Computed values

Crystal  Symmetry  Case  Theory  Remark  Result
wurtzite beryllia  P63mc  vacancy-fluorine pair (Va_Be–F_O), in the q = -1 charge state  r2SCAN meta-GGA  such values missed their lab check  average initial-state O 1s core-level shift (CLS, binding-energy scale) from pristine bulk for 2 atoms in the shell 2.3 Å from the defect center, lower in value of the shell's 2 environments -2.29 eV; initial-state O 1s core-level shift (CLS, binding-energy scale) from pristine bulk for one atom in the shell 2.3 Å from the defect center, higher in value of the shell's 2 site classes -2.20 eV; mean initial-state O 1s binding energy shift of 2 atoms at 3.1 Å from the defect centre, relative to the pristine crystal -0.24 eV; mean initial-state O 1s binding energy shift of 2 atoms at 3.3 Å from the defect centre, relative to the pristine crystal -0.23 eV
amorphous Ga-Zn oxide (Ga:Zn = 5:1)  -  O atom (bonded to 3 Ga at 1.85 to 1.96 Å), defect-free, quenched sample 4  r2SCAN meta-GGA  such values missed their lab check; a learned potential made the glass  ¹⁷O NMR quadrupolar coupling parameter C_Q 5.11 MHz; electric field gradient asymmetry parameter 0.41
cubic SrTiO3  Pm-3m  Ce on Sr's site  HSE06 hybrid DFT  -  nearest-neighbour Ce–O distance, charge state +2 2.26 Å; Ce displacement from the ideal lattice site, charge state +2 0.30 Å; nearest-neighbour Ce–O distance, charge state +1 2.57 Å; Ce displacement from the ideal lattice site, charge state +1 0.01 Å
non-crystalline Ga2O3  -  reaction Ga-O + H2 → Ga-H + H-O of one molecule with one Ga-O bond, single 1.79 Å bond picked for low TS energy, attacked Ga 4-fold coordinated by O, leaving O 2-fold coordinated by Ga, bond angle at that O 103°  r2SCAN on r2SCAN+rVV10 geometries  not checked against measurements; a learned potential made the glass; other bonds change too; the search is unsure in glasses with a metal; includes a lasting rearrangement of the glass  energy of the pre-reaction complex relative to the gas-phase molecule and the bare glass 0.23 eV